amorphous Si3N4 surface with 4.3 NH2 nm⁻² and 4.3 NH nm⁻², full inhibitor layer of butyltrihydroxysilane (bound by Si(nBu)(OH)3 + NH2* → SiC4H11O3* + NH3), 1.16 nm² cell, 3.4 molecules per nm² by r²SCAN+rVV10 (remark: one patch of a glass that a learned potential made; the slab has a lower form) -> average O-Si distance in the surface bonds 1.63 Å, average Bader charge on each molecule's largest adsorbed fragment -0.87 e, change in the surface-normal dipole moment per cell compared with the uninhibited surface, positive if its positive end is on the vacuum side -0.74 e Å
a-SiO2 with a surface OH coverage of 4.1 per nm², full inhibitor layer of CF3COOH (bound by CF3COOH + OH* → C2O2F3* + H2O), 1.45 nm² cell, 3.4 molecules per nm² by r²SCAN+rVV10 (remark: one patch of a glass that a learned potential made; the slab has a lower form) -> average O-Si distance in the surface bonds 1.66 Å, average Bader charge on each molecule's largest adsorbed fragment -0.85 e, change in the surface-normal dipole moment per cell compared with the uninhibited surface, positive if its positive end is on the vacuum side -0.45 e Å